formula & system & method & remark & transition state energy ETS (referenced to the free gas and pristine glass) [eV] & reaction barrier measured from the molecule's most stable state beside the bond [eV] \\
\hline
amorphous SiO2 & reaction Si-O + CH3OH → Si-OCH3 + H-O of one molecule with one Si-O bond, at one 1.63 Å bond picked for a low transition state, with the attacked Si bonded to 4 O, and the leaving O to 2 Si at an angle of 125° to the bond & PBE0-D3(BJ) on r²SCAN+rVV10 geometries & barely checked against measurements; a learned potential made the glass; probably about 0.2 eV too low, to judge by coupled cluster on molecules & 0.30 & 0.47 \\